{"formula": "AgNCO", "sg": "P21/m", "case": "Br_O center, substituted fraction x = 1/8", "xc": "DD-r²SCANH", "computed maximum gap around the Fermi energy [eV]": 2.686, "computed gap between the highest occupied and lowest unoccupied levels [eV]": 1.277, "total magnetic moment per cell [μB]": 0.998, "max. atomic spin moment ms [μB]": 0.272}
{"formula": "InAl5P4Sb2", "sg": "P3m1", "case": "Ga_Al center (site 1 of 5), substituted fraction x = 1/15", "xc": "optB88-vdW", "electronic DOS in a window of about ±0.4 eV centered on the Fermi energy [states/eV per atom]": 0.118}
{"formula": "Mn8Si", "sg": "I4/mmm", "case": "Vac_Mn[0] center (next to 11 Mn and 1 Si), 27-atom supercell, Mn-rich conditions", "xc": "DFT-PBEsol", "remark": "doubtful", "formation enthalpy [eV]": 2.40}
{"formula": "Mo4Se3Te5", "sg": "Pm", "case": "S_Se center (site 1 of 3), substituted fraction x = 1/6", "xc": "rev-vdW-DF2", "computed maximum gap around the Fermi energy [eV]": 0.543, "computed gap between the highest occupied and lowest unoccupied levels [eV]": 0.543}
{"formula": "(100)-oriented RbAgO2 surface", "sg": "Cmcm", "case": "9.3 Å thick layer", "xc": "DFT (LDA)", "valence band maximum below the vacuum level [eV]": 4.09}
{"formula": "Ti5In4", "sg": "I4/mmm", "case": "(110) surface, 7.1 Å film", "xc": "DFT-r2SCAN", "electron work function [eV]": 4.36}
{"formula": "NaMnCl3", "sg": "R-3", "xc": "DFT (LDA)", "max. atomic spin moment ms [μB]": 4.595}
{"formula": "(10-10)-oriented LaScPd2Ga2 surface", "sg": "P-3m1", "case": "15.4 Å thick layer", "xc": "HSE03+SOC", "remark": "doubtful: it includes the strain energy of another functional's geometry", "surface energy γ [J/m²]": 1.48}
{"formula": "WMoS3Se", "sg": "Cm", "case": "two-dimensional structure, 3L", "xc": "rVV10", "computed band gap [eV]": 0.44}
{"formula": "La4BBrCl4", "sg": "C2/m", "xc": "DFT-PBEsol", "bulk modulus B0 [GPa]": 20}
{"formula": "Mg6CrMnO8", "sg": "P4/mmm", "case": "O_i[0] center, 32-atom supercell, elemental reference states", "xc": "DFT (LDA)", "remark": "doubtful: it includes the strain energy of another functional's geometry", "formation enthalpy [eV]": -2.94}
{"formula": "Fe2Pt3Ni", "sg": "P4/mmm", "xc": "EAM (force field)", "GH [GPa]": 55.75, "E_Hill [GPa]": 153.8, "elastic stiffness constant C11 [GPa]": 313.3, "elastic stiffness constant C12 [GPa]": 148.6, "elastic stiffness constant C13 [GPa]": 195.2, "elastic stiffness constant C33 [GPa]": 223.0}
{"formula": "InGa2Te2Se", "sg": "Cm", "xc": "r²SCAN+D3(BJ)", "average electron effective mass [mₑ]": 0.22}
{"formula": "Pd8Zn2P", "sg": "P4/mmm", "case": "Cd substituting for Zn, 1 in 8", "xc": "DFT-HSE06", "electronic DOS in a window of about ±0.4 eV centered on the Fermi energy [states/eV per atom]": 0.405}
{"formula": "Cs3RbC4O4", "sg": "Amm2", "xc": "DFT-HSE06", "volume [Å³/atom]": 21.3}
{"formula": "Ge3Si", "sg": "Cm", "case": "Vac_Ge[0] center (site 2 of 12), 64-atom supercell, Si-rich conditions", "xc": "DFT-r2SCAN", "remark": "doubtful", "formation enthalpy [eV]": 2.60}